{"compound": "ordered Rb1.5Na0.5SeO3", "space_group": "P-3m1, no. 164", "method": "r²SCAN + SOC", "valence-band spin splitting [meV]": 0.00, "linear-in-k valence-band spin-splitting parameter [eV Å]": 0.00, "CB spin splitting [meV]": 0.00, "conduction-band spin-splitting constant α [eV Å]": 0.00}
{"compound": "CsSiTe3", "space_group": "Cc, no. 9", "method": "r²SCAN + SOC", "valence-band spin splitting [meV]": 5, "linear-in-k valence-band spin-splitting parameter [eV Å]": 0.14, "CB spin splitting [meV]": 4, "conduction-band spin-splitting constant α [eV Å]": 0.11}